Computed values

According to PBEsol, BeGe2N4Zn (space group No. 82) has a static relative permittivity of 10.2.